First-principles data

## gas-phase ion-pair formation e⁻ + MgCp → Mg⁺ + Cp⁻ + e⁻
CCSD(T)//ωB97X-D3(BJ) results
remark: not checked against measurements
Eth (thermochemical, 0 K): 7.80 eV

## polar Pca2₁ phase of ZrO₂ with 6.25 cat.% Ti, (001) film with εxx = εyy = -3% in the film plane, one quasirandom Zr₃₀Ti₂O₆₄ supercell, monodomain, index 1 for the long axis, index 3 for the polarization direction relative to fluorite
DFT (LDA) results
remark: not checked against measurements; functionals disagree widely
piezoelectric charge constant d33,f of a clamped film, perpendicular to the film plane: -1.82 pm/V

## S at the Σ7 (321)[1̄11] symmetric tilt grain boundary in bcc Mo, lowest-energy site, one solute atom per 0.93 nm²
DFT (r2SCAN) results
distance between the sulfur solute and its closest molybdenum neighbor: 2.29 Å
S solute charge from Bader analysis: -1.21 e
sulfur solute atomic volume from Voronoi analysis: 13.7 Å3

## clean W(110) surface, reaction [C2H3O2]* + HfCp(NMe2)3 → NMe2* + [C2H3O2]Hf(C5H5)(NMe2)2* (HfCp(NMe2)3 = (cyclopentadienyl)tris(dimethylamido)hafnium) at a full inhibitor layer of acetic acid (bound by AcOH → C2H3O2* + ½ H2; 7.4 per nm²), lateral cell area 1.48 nm², under 10 Pa of gas
transition-state theory on r2SCAN+rVV10 results
remark: not checked against measurements; from a constrained structure, not a true saddle; with estimated vibrations
log10 of the first-order pre-exponential factor for reaction of the adsorbed species in s⁻¹ at 250 °C: 8.2
lg(k/s⁻¹) for the reaction starting from the adsorbed state, 250 °C: -71.4

## gallium-doped Al₀.₇₅Sc₀.₂₅N, hexagonal BN-like polymorph with planarity enforced, 50% cation-site doping, 0 GPa, Ga₂₄Sc₁₂Al₁₂N₄₈ quasirandom supercell, single configuration
HSE06 on r2SCAN+rVV10 geometries results
remark: not checked against measurements
energy referenced to the wurtzite polymorph: 240.1 meV per formula unit

## silicon (100) surface in the 2×1 reconstruction with one hydrogen atom bonded to each dimer atom, surface Si atom (bonded to H and 2 Si, and to C of the adsorbate; 0.1 Å above the adsorbate-free surface's top heavy atom; one of 2 alike) beside reacted CO (inserted into a surface Si-Si bond), adsorbed at an areal density of 0.85/nm²
r2SCAN on r2SCAN+rVV10 geometries results
remark: other products may be lower
Bader effective charge of silicon in the ground state: 1.27 e
Bader charge on Si in the core-hole state, including the charge of the hole: -0.10 e

## the gas-phase reaction GeH2F2 → GeHF2 + H
ωB97M-V//PBE0-D3(BJ) results
bond dissociation enthalpy, ΔH_298: 345.0 kJ mol⁻¹
Gibbs free energy change of the reaction at 298 K and 1 bar: 308 kJ mol⁻¹
Gibbs free energy change of the reaction at 500 K and 1 bar: 282 kJ mol⁻¹
Gibbs free energy change of the reaction at 700 K and 1 bar: 255 kJ mol⁻¹

## the gas-phase dissociative ionization e⁻ + SiMe2Cl → SiMeCl⁺ + CH3 + 2 e⁻
CCSD(T)//ωB97X-D3(BJ) results
remark: not checked against measurements
Eth (thermochemical, 0 K): 10.98 eV

## reaction MoO(OH)* + H* → MoO* + H₂O* on Si-terminated Mo₅Si₃(110)
r2SCAN+rVV10//rev-vdW-DF2 results
remark: the same calculation in rev-vdW-DF2 missed its lab check; the saddle is only one stage's, and another may be higher; a lower path, on which other bonds change too, may exist; DFT didn't follow the whole path
activation energy relative to the separately adsorbed reactants: 2.02 eV

## amorphous Si3N4 with 4.3 NH2 and 4.3 NH per nm², reaction N-H* + HfCl4 → N-HfCl3* + HCl at a full inhibitor layer of 1,2-ethanedithiol (bound by ethanedithiol + NH2* → C2H5S2* + NH3; 3.4 per nm²), less one molecule per cell,, 1.16 nm² cell, gas at 10 Pa
transition-state theory on ωB97M-V//r2SCAN+rVV10 results
remark: not checked against measurements; a lower path may exist; an unconfirmed saddle; its edge-sharing tetrahedra may be unusually reactive; one patch of a glass that a learned potential made; other bonds change too; the reference layer relaxed to a lower form; the slab has a lower form; with estimated vibrations
log10 of the site-normalised net rate (s⁻¹) at 150 °C, parallel reactions not considered: -8.7
log10 of the site-normalised net rate (s⁻¹) at 250 °C, parallel reactions not considered: -5.0
log10 of the site-normalised net rate (s⁻¹) at 350 °C, parallel reactions not considered: -4.1

## interstitial H near the interface of SiO2 on Si(001) (model 2), 0.1 Å into the Si from interface 2, bonded to 2 Si at charge +1, bonded to 1 Si at charge -1
TASK results
remark: one site in one model; shallow levels aren't counted
stable charge state at the Si VBM: 1 e
equilibrium defect charge for the Fermi level at EC of Si: 0.00 e

## amorphous Al₂O₃ surface bearing 7.2 OH groups per nm², inhibitor layer of acetic acid (bound by AcOH + OH* → C2H3O2* + H2O), in-plane cell area 1.11 nm²
optB88-vdW//r2SCAN+rVV10 results
remark: r2SCAN+rVV10 missed its lab check on layers' densities and losses; one patch of a glass that a learned potential made; the full layer is unfavourable at 200 °C and 100 Pa; the slab has a lower form
maximum coverage before sites run out or added molecules gain over 1.1 eV less than the first: 6.3 molecules per nm²

## CaIr₃Si₇ (R3̄c), r2SCAN-relaxed structure
r2SCAN + Boltzmann transport with a constant mean free path results
remark: this method missed its lab check
apparent carrier density 1/(e·abs(⟨RH⟩)) at 295 K: 1.32 ×10²² cm⁻³
Hall mobility at 295 K divided by the mean free path in nm: 1.51 cm² V⁻¹ s⁻¹

## AlN(0001) with every outermost Al atom capped, 75% by NH₂ and 25% by NH₃, tricarbonyl(1,3-cyclohexadiene)ruthenium adsorbed, in-plane cell area 1.00 nm²
rev-vdW-DF2//r2SCAN+rVV10 results
remark: not checked against measurements; the polar slab has an unscreened field
molecular adsorption energy (negative if bound): -0.51 eV

## amorphous In2O3, In atom (bonded to 5 O; 3.67 Å from the defect) at an O vacancy (charge +2; the missing O was bonded to 4 In; nearest metals In at 2.2 Å, In at 2.5 Å, In at 2.9 Å, In at 3.0 Å and In at 3.6 Å)
DFT (r2SCAN) results
remark: such values missed their lab check, which had only other elements; a learned potential made the glass
¹¹⁵In quadrupolar coupling constant C_Q: -139 MHz
quadrupolar asymmetry: 0.45

## HfSi (Pnma), 0.2 at.% Hf-rich
RPBE + transition-state theory with r2SCAN vibrations results
remark: the same calculation in r2SCAN missed its lab check on diffusion in compounds; a lower path may exist
Ea(Df.u., ∥ b, 300 °C) for net transport of whole formula units, non-tracer: 1.53 eV
common logarithm of the b-axis net-transport diffusivity (not the tracer value) of whole formula units in cm²/s at 100 °C: -28.9
common logarithm of the b-axis net-transport diffusivity (not the tracer value) of whole formula units in cm²/s at 300 °C: -21.2
common logarithm of the b-axis net-transport diffusivity (not the tracer value) of whole formula units in cm²/s at 400 °C: -19.2

## Hf(MeCp)2Me(OMe) adsorbed on bare β-Mo2N(001), intact molecule, surface coverage 0.69 nm^-2
r2SCAN+rVV10 results
remark: partly dissociated, with a bond stretched by over 18%; the surface is metastable, as it has a lower form; at best metastable, as a reacted form is lower in r2SCAN+rVV10
distortion energy of the surface on adsorption: 0.86 eV
ΔE_def of the adsorbate: 5.18 eV
interaction energy between the deformed adsorbate and the deformed surface: -8.58 eV
non-local dispersion part of the adsorption energy: -1.46 eV

## polar orthorhombic ZrO₂ (space group 29) with cation-site Sr at 3.12% and compensating O vacancies on 1.56% of the O sublattice, lattice-matched to the polar phase's (001) plane under +3% biaxial strain, own minimum-energy orientation, cation disorder from a single Zr₃₁SrO₆₃ SQS
HSE06 on r2SCAN+rVV10 geometries results
remark: not checked against measurements
HOMO energy relative to the polar Pca2_1 film, anion-aligned: -0.07 eV
CBM position referenced to the CBM of the polar Pca21 film, using anion alignment: 0.09 eV

## interstitially incorporated La in amorphous Al₂SiO₅, mean of per-cell minimum-energy sites
HSE06 on r2SCAN geometries results
remark: not checked against measurements; a learned potential made the glass; charge or spin leaves the guest in some cells
ε(0/+) − Ev: 4.38 eV

## a-C:H with 36 at.% H (modeled as C₉₆H₅₄), one N2 molecule
r2SCAN+rVV10 results
remark: not checked against measurements; the glass is a bond-switching model; for the intact gas, which may also react with the glass
solution energy E_sol at the lowest-energy site (gas-phase reference, negative = bound, median over 5 simulation cells): -0.30 eV
median of the minimum-energy-site solution energies of 5 cells (ZPVE included, free gas as reference, negative means bound): -0.28 eV

## Cl adatom on Rh(211) precovered with 7.5 O atoms per nm², slab cell with a surface area of 1.07 nm²
rev-vdW-DF2 results
shortest interfacial Cl–Rh bond, adsorbate Cl to surface Rh: 2.35 Å

## InP (F-43m) with Sn on 3.12% of the In sites (6.1×10²⁰ cm⁻³), periodic array of neutral dopants, at the undoped r2SCAN+rVV10 lattice, no spin-orbit coupling
LAK on r2SCAN geometries results
remark: not checked against measurements; its carriers are neither clearly free nor bound; the conduction band edge is ill-defined
ΔE on doping (lowest sublevel of the split CB edge, majority spin): -0.179 eV
fraction of the majority-spin conduction-band-edge spectral weight in the lowest of its split levels: 79 %
energy shift upon doping of the second-lowest majority-spin level of the split conduction band minimum: 0.315 eV
spectral weight of the second-lowest level into which the conduction band edge splits (majority spin): 19 %

## SiO₂(101) (α-cristobalite, single SiOH: 4.9 nm⁻²), surface O atom (bonded to H and Si, and to Ga of the adsorbate; donating an H bond to O; 0.1 Å below the adsorbate-free surface's top heavy atom) beside the adsorbed product of the step O-H* + GaMe3 → O-GaMe2* + CH4, adsorbed at an areal density of 0.61/nm²
PBEsol ΔSCF on r2SCAN+rVV10 geometries results
remark: its lab check passed, but had no case like this; the product may have lower forms
BE(O 1s) relative to E_vac of the surface prior to adsorption (single-line experimental calibration): 539.06 eV
XPS chemical shift of O 1s from the substrate component: 1.11 eV

## metal-ferroelectric-metal stack of (001)-oriented P4mm KNbO₃ and Pd(001) electrodes at zero bias, tFE = 16 cation layers, NbO₂ bottom termination, KO top termination, fcc Pd strained to the FE lattice, sharp interfaces, single domain, P↑ (spontaneously flipped from P↓)
PBEsol on r2SCAN+rVV10 geometries results
remark: the same calculation in HSE06 missed its lab check; carriers spilled into the film in r2SCAN+rVV10, so barriers and fields reflect a pinned band edge, not the interface
Schottky barrier for electrons ΦBn (P away from the contact): -0.15 eV
EC − EF at the interface that the polarisation points towards: 0.30 eV
Φp (P pointing away from the interface): 1.70 eV
hole barrier height for polarization directed toward the interface: 1.25 eV